First-principles data

formula; symmetry; case; functional; calculated band gap [eV]
Pb3BiV3O12; Cc; on the r2SCAN structure; r2SCANh; 3.58